Simulation summary

GaCoGe (space group #62) | BEEF-vdW | average DOS within approximately ±0.4 eV of the Fermi level: 0.625 states/eV per atom
PtRuFe (space group #107) | v2-sregTM (remark: not the ground state) | average DOS within approximately ±0.4 eV of the Fermi level: 1.010 states/eV per atom | DOS spin polarization near EF: 1.59 % | largest on-site spin moment: 2.172 μB